Simulation summary

| crystal | space group | system | functional | density of states within about 0.4 eV of the Fermi level [states/eV per atom] |
|---|---|---|---|---|
| AgCuPS4 | I-4, #82 | neutral vacancy on the Ag sublattice, 35-atom cell | OFR2 | 0.615 |
| Zr3AlC2 MAX phase | P63/mmc, #194 | Mo on the Al site, 1 in 6 | r2SCAN+SOC | 0.326 |